Simulation summary

## monoclinic HfO2 in P21/c, As on O's site, on the O site with 3 Hf neighbours at a mean 2.08 Å, net spin 1 μB at charge +2 and 0 μB at charge +1, in a metastable form at charge +1
DFT-HSE06 results
remark: it has rearranged away from the named sites; one charge is never the lowest (negative U); the host also self-traps holes; such values missed their lab check
FWHM at 0 K of the luminescence from hole capture by a centre of charge +1: 0.49 eV